Calculated properties

At the r2SCAN+rVV10 level, a surface O atom (bonded to 2 Al, and to Al of the adsorbate; accepting an H bond from O; level with the adsorbate-free surface's top heavy atom) beside the adsorbed product of the step O-AlMe2* + H2O → O-AlMe(OH)* + CH4 (earlier: AlMe3 monomer binds at O-H and loses Me as CH4) on hydroxylated α-Al2O3(0001) surface with 15.3 bridging OH groups per nm² (coverage 0.73 per nm²) (remark: the product may have lower forms) shows an O-Al bond length (min) of 1.79 angstrom, an O-Al bond length (max) of 1.89 angstrom, an O–Al(ads) bond length of 1.77 angstrom and a d(H···A) of the H-bond accepted from O of 2.16 angstrom.